Simulation summary

DFT (r2SCAN) run on tetragonal sodium zinc arsenate (I4̄), +2% uniaxial strain along [100], other dimensions held finished: mean NN distance = 1.830 angstrom
DFT (r2SCAN) run on hexagonal Ti₆LiAs₂ (P6̄2m) finished: electron-phonon resistivity at 300 K = 109.4 μΩ-cm